Simulation summary

Compound & Case & Method & Remark & Result \\
\hline
free-standing Al2O3(001) (θ parent phase, C2/m, thickness of 6 cation layers) & indexed on a 11.8 × 2.9 × 5.6 Å cell, 2×1 cell, with 1 × (O replaced by 2 Cl) on each face per 34 Å² cell & one-shot HSE06 on r2SCAN+rVV10 orbitals and geometries & not checked against measurements & specific surface energy (mean of both faces, relative to the crystal and free HCl and H2O at 0 K) 1.03 J/m2; energy relative to the bulk α (corundum, R-3c) phase and free HCl and H2O at 0 K 227.7 meV per cation; energy of the crystal that it was cut from relative to the bulk α (corundum, R-3c) phase 45.1 meV per cation; reaction energy relative to the bare film per O replaced by 2 Cl, consuming HCl and releasing H2O (negative if favorable) -2.825 eV; ionization energy shift with respect to the bare film (referenced to the bulk band edge, average of both faces) 0.42 eV \\
GaMe3 adsorbed on Ge(100)-(2×1), with one Cl on each dimer atom & coverage 0.78 per nm², intact & HSE06-D3//r2SCAN+rVV10 & not checked against measurements; at best metastable, as a reacted form is lower in r2SCAN+rVV10 & electronic adsorption energy ΔE_ads, exothermic negative -0.41 eV \\
gas-phase ion-pair formation e⁻ + iPrNH2 → NHiPr⁺ (rearranged) + H⁻ + e⁻ & parent molecule: isopropylamine & r2SCAN-D4//ωB97X-D3(BJ) & not checked against measurements & thermochemical threshold at 0 K 8.25 eV \\
SiO2 (amorphous, free surface OH: 1.4 nm⁻²) & etch step (*O)2SiF2 + HF(g) + HF(g) → (*O)SiF3 + *OH + HF(g) (HF breaking the Si-O back bond, with a second HF as the proton's relay; once the site has reacted with 1 HF), site: Si, initial bonds: F 1.58 Å, F 1.58 Å, O 1.59 Å, O 1.60 Å, bond broken: 1.60 Å, cell area: 1.45 nm² & HSE06-D3(BJ)//r2SCAN+rVV10 & not checked against measurements; a better way to the gas may need less; one patch of a glass that a learned potential made; one site of one small amorphous model; the surface is metastable, as it has a lower form & desorption energy of the gas-phase product 0.45 eV \\
low-density a-InGaZnO4 model with ρ = 5.53 g·cm⁻³ & O atom (bonded to 1 Ga and 2 Zn; 3.59 Å from the defect) at an O vacancy holding one H (charge -1; as H on metal; the missing O was bonded to 2 In and 1 Zn; nearest metals In at 2.0 Å, In at 2.1 Å, Zn at 2.7 Å, Zn at 3.5 Å and In at 3.6 Å) & DFT (r2SCAN) & such values missed their lab check; a learned potential made the glass; it may ionize in a larger cell; metals trap two of the electrons, and in HSE06 such forms are almost never as stable as charge +1 & ¹⁷O quadrupolar coupling constant C_Q 5.28 MHz; electric field gradient asymmetry parameter 0.52 \\
aqueous conversion of [Fe(CN)2(H2O)4] (octahedral, quintet, ligand bound by 2 C) to [Fe(CN)2(H2O)4] (octahedral, singlet, ligand bound by 2 C) & ligand, in any protonation state: cyanide & PBE0-D3(BJ)/SMD//B3LYP-D4 with no outer waters & not checked against measurements & standard Gibbs free energy change at 25 °C 89.6 kJ mol⁻¹ \\
tetragonal (P42/nmc) ZrO2 with Al on 6.25% of the cation sites, Ga on 6.25% of the cation sites and compensating vacancies on 3.12% of the O sites & stress-free, one quasi-random Zr28Al2Ga2O62 cell & hybrid DFT (HSE06) & not checked against measurements; the tetragonal cell is distorted, and is tetragonal only on average & calculated band-gap energy (counting any defect levels) 5.41 eV \\
the gas-phase dissociation HfMeCl3⁺ → HfCl3 + CH3⁺ & - & ωB97M-V//ωB97X-D3(BJ) & not checked against measurements & 0 K dissociation energy 3.32 eV \\
oxidative addition reaction Ru(CO)4 + H2O → RuH(OH)(CO)4 in the gas phase & - & ωB97M-V//ωB97X-D3(BJ) & this method missed its lab check on transition metals' reaction enthalpies & enthalpy change of the reaction at 298 K -42.1 kJ mol⁻¹; molar Gibbs energy change on reaction at 100 °C and a pressure of 1 bar 13.7 kJ mol⁻¹; molar Gibbs energy change on reaction at 200 °C and a pressure of 1 bar 28.6 kJ mol⁻¹; molar Gibbs energy change on reaction at 300 °C and a pressure of 1 bar 43.2 kJ mol⁻¹; molar Gibbs energy change on reaction at 400 °C and a pressure of 1 bar 57.7 kJ mol⁻¹ \\
rutile germania & H–As complex (H_i–As_Ge), most favourable atomic arrangement for each defect charge & hybrid DFT (HSE06) & the pair may not be bound; not checked against measurements & lowest principal value of the defect elastic dipole, q = +2, Fermi energy at the valence-band maximum (expansion positive) 2.0 eV; middle eigenvalue of the elastic dipole tensor, charge state +2, EF at the valence band maximum (positive for lattice expansion) 2.2 eV; elastic dipole tensor, max. principal value (q = +2, EF at VBM, > 0 for expansion) 9.0 eV \\
copper (Cu) & diffusion of interstitial F, path: the lowest for long-range travel & DFT (r2SCAN) & the same calculation in PBEsol missed its lab check & lowest principal component of the activation elastic dipole tensor, transition state minus the orientation average of the ground state (positive if the crystal expands) -4.4 eV; intermediate principal value of the saddle-point elastic dipole tensor relative to the orientation-averaged ground state (positive = expansive) 2.2 eV; max. principal value of the migration dipole tensor, transition state minus orientational average of the ground state (> 0 for expansion) 2.2 eV \\
β-silicon nitride & Pt interstitial, total magnetization (μB): 0 for q = 0, 1 for q = -1 & HISS & one charge is never the lowest (negative U); such values missed their lab check & energy released on relaxing charge state 0 from the equilibrium geometry of charge state -1 to its own 1.10 eV; Huang–Rhys S of the final charge state 0 after a vertical transition at the geometry of charge state -1 19; effective mode energy in charge state 0, one-dimensional 0/-1 configuration coordinate 52 meV; energy released on relaxing charge state -1 from the equilibrium geometry of charge state 0 to its own 1.13 eV; Huang–Rhys S of the final charge state -1 after a vertical transition at the geometry of charge state 0 19; effective mode energy in charge state -1, one-dimensional 0/-1 configuration coordinate 52 meV \\
dissociation step *RuCl(CO)3 → *RuCl(CO)2 + *CO on the (0001) facet of Ru & - & harmonic transition-state theory on rev-vdW-DF2 & this method missed its lab check on barriers; an earlier saddle may be higher & log10(kf/s⁻¹) at 200 °C 7.8; log10(kf/s⁻¹) at 300 °C 9.0; log10(kf/s⁻¹) at 400 °C 9.8; log10 of the reverse rate coefficient in s⁻¹ per surface site at 300 °C, for unit coverages of the reacting species 9.9 \\
In-O bond breaking by HF(aq) in In2O3 modeled as an In(OH)F(H2O)-OIn(OH)2(H2O) cluster & explicit solvation by 3 further H2O, 1 mol dm⁻³ etchant, mechanism in which the metal first coordinates the new ligand & r2SCAN-D4/SMD//B3LYP-D4 & this method missed its lab check; includes the metal's uptake of water; the metal may hold too few waters; forms with a further bridge, which can be much lower, were left out & Gibbs free energy of the reactant complex relative to the separated reactants at 25 °C -73.9 kJ mol⁻¹; ΔG of TS1 for In-F bond formation at 25 °C with respect to the separate reactants -52.9 kJ mol⁻¹; intermediate free energy referenced to the free reactants (bond not yet broken, entering group other than water bonded to the metal, 25 °C) -103.0 kJ mol⁻¹; ΔG_TS2 relative to the free reactants (In-O breaking, T = 25 °C) -62.3 kJ mol⁻¹; relative free energy of the product complex (PC) at 25 °C, with the sum of the isolated reactants set to zero -67.7 kJ mol⁻¹ \\
clean molybdenum (110) surface & ordered monolayer of the thiol C11H22S (R-SH → RS* + ½ H2, R = undec-10-enyl), grafting density 3.58 molecules/nm², 1 per simulation cell & rev-vdW-DF2 & this kind of calculation missed its lab check; such tilts were far too large & chain tilt angle from the surface normal 50 ° \\
one chromium atom on free-standing monolayer 1H-MoTe2 with oxygen in place of one tellurium of the upper face & at the preferred binding site & r2SCAN+rVV10 & - & signed height from the midplane of the layer, positive above 1.89 angstrom; Cr Bader charge 0.89 e; Cr magnetic moment (Hirshfeld) 3.47 μB; net magnetic moment (spin) 4 μB; distance of closest approach between Cr and O atoms 1.80 angstrom; distance of closest approach between Cr and Mo atoms 2.46 angstrom \\